First-principles data

Crystal & Space group & Functional & Interband ε2 (0.5 eV) & Interband ε2 (0.75 eV) & Interband ε2 (1 eV) & Interband ε2 (1.25 eV) & Interband ε2 (1.5 eV) & Interband ε2 (2 eV) \\
\hline
Hf2TiInB & P4/mmm & DFT (r2SCAN) & 58 & 20 & 9.2 & 8.9 & 13 & 17 \\